Computed values

formula & symmetry & method & result \\
\hline
C$_{16}$H$_{20}$FNO$_{2}$ & P1, #1 & r2SCAN+rVV10 shifted to the HSE06 gap & refractive index at 589 nm (at 51° from b) 1.58; refractive index at 589 nm (at 49° from b) 1.74; refractive index at 589 nm (at 35° from a) 1.76 \\
Ba2BeZrS5 & Cmc21 & r2SCAN+rVV10 shifted to the HSE06 gap & refractive index at 589 nm (along a) 2.70; refractive index at 589 nm (along b) 2.68; refractive index at 589 nm (along c) 2.46 \\
SmPO$_4$ & P6$_4$22 & r2SCAN shifted to the HSE06 gap & refractive index at 589 nm (across c) 1.65; refractive index at 589 nm (along c) 1.70 \\
TlUO2(HSeO3)(SeO3) & P21/c & r2SCAN shifted to the HSE06 gap & refractive index at 589 nm (at 15° from c) 1.86; refractive index at 589 nm (at 22° from a) 1.91; refractive index at 589 nm (along b) 1.96 \\
Cs$_{3}$Se$_{4}$Ta & Pnma, #62 & r2SCAN+rVV10 shifted to the HSE06 gap & refractive index at 589 nm (along a) 2.20; refractive index at 589 nm (along b) 2.22; refractive index at 589 nm (along c) 2.21 \\
C$_{6}$H$_{10}$Cl$_{2}$Cu$_{2}$N$_{2}$O$_{2}$ & C2/c, #15 & r2SCAN+rVV10 shifted to the HSE06 gap & refractive index at 589 nm (at 31° from c) 1.64; refractive index at 589 nm (along b) 1.78; refractive index at 589 nm (at 40° from a) 1.81 \\
BrCl$_{3}$CoCu & P1, #1 & r2SCAN+U+rVV10 shifted to the HSE06 gap & refractive index at 589 nm (at 45° from c) 2.00; refractive index at 589 nm (at 21° from a) 2.15; refractive index at 589 nm (at 27° from b) 2.25 \\
NaUCl6 & C2/m & r2SCAN+rVV10 shifted to the HSE06 gap & refractive index at 589 nm (along b) 1.80; refractive index at 589 nm (at 28° from c) 1.81; refractive index at 589 nm (at 44° from a) 1.81 \\
AlMo$_{2}$O$_{8}$Tl & P$\bar{3}$m1, #164 & r2SCAN shifted to the HSE06 gap & refractive index at 589 nm (across c) 1.97; refractive index at 589 nm (along c) 2.01 \\
Cr$_{2}$LiO$_{8}$Pa & I$\bar{4}$m2, #119 & r2SCAN shifted to the HSE06 gap & refractive index at 589 nm (across c) 2.41; refractive index at 589 nm (along c) 2.42 \\
KSr3BiO6 & R-3c & r2SCAN shifted to the HSE06 gap & refractive index at 589 nm (across c) 1.99; refractive index at 589 nm (along c) 1.95 \\
RaAuO2 & C2/m & r2SCAN shifted to the HSE06 gap & refractive index at 589 nm (at 8° from c) 2.10; refractive index at 589 nm (along b) 2.38; refractive index at 589 nm (nearly perpendicular to the bc plane) 2.54 \\
CeFeCl$_6$ & C2/m & r2SCAN+U+rVV10 shifted to the HSE06 gap & refractive index at 589 nm (at 53° from c) 0.05; refractive index at 589 nm (along b) 2.20; refractive index at 589 nm (at 35° from a) 2.27 \\
Cs4PbO3 & P21 & r2SCAN+rVV10 shifted to the HSE06 gap & refractive index at 589 nm (at 10° from c) 2.06; refractive index at 589 nm (along b) 2.10; refractive index at 589 nm (at 11° from a) 2.13 \\
CsNa(SH)2 & I4/m & r2SCAN shifted to the HSE06 gap & refractive index at 589 nm (across c) 1.80; refractive index at 589 nm (along c) 1.77 \\
olivine-type I$_{4}$Li$_{2}$Zn & - & r2SCAN+rVV10 shifted to the HSE06 gap & refractive index at 589 nm (along a) 2.08; refractive index at 589 nm (along b) 2.08; refractive index at 589 nm (along c) 2.12 \\
Rb$_{2}$S$_{3}$Sn & C2/m, #12 & r2SCAN+rVV10 shifted to the HSE06 gap & refractive index at 589 nm (along b) 1.98; refractive index at 589 nm (at 61° from a) 2.08; refractive index at 589 nm (at 26° from c) 2.11 \\
Li2Ni3RhO8 & C2/m & r2SCAN+U shifted to the HSE06 gap & refractive index at 589 nm (at 13° from c) 1.53; refractive index at 589 nm (along b) 3.06; refractive index at 589 nm (at 48° from a) 3.53 \\
C12H12O4 & C2/m & r2SCAN+rVV10 shifted to the HSE06 gap & refractive index at 589 nm (along b) 1.59; refractive index at 589 nm (at 22° from c) 1.67; refractive index at 589 nm (at 25° from a) 1.71 \\
Br$_{4}$Cs$_{2}$Mn & Pnma, #62 & r2SCAN+U+rVV10 shifted to the HSE06 gap & refractive index at 589 nm (along a) 1.77; refractive index at 589 nm (along b) 1.75; refractive index at 589 nm (along c) 1.75 \\
MgZn2O3 & Immm & r2SCAN shifted to the HSE06 gap & refractive index at 589 nm (along a) 1.95; refractive index at 589 nm (along b) 1.97; refractive index at 589 nm (along c) 1.95 \\
Al$_{2}$Br$_{8}$GaIn & P$\bar{3}$m1, #164 & r2SCAN+rVV10 shifted to the HSE06 gap & refractive index at 589 nm (across c) 1.86; refractive index at 589 nm (along c) 1.94 \\
K4U3TiO12 & I4/mmm & r2SCAN+U shifted to the HSE06 gap & refractive index at 589 nm (across c) 2.16; refractive index at 589 nm (along c) 2.15 \\
B$_{7}$Na$_{3}$O$_{12}$ & P$\bar{1}$, #2 & r2SCAN shifted to the HSE06 gap & refractive index at 589 nm (at 34° from c) 1.51; refractive index at 589 nm (at 43° from a) 1.53; refractive index at 589 nm (at 43° from b) 1.55 \\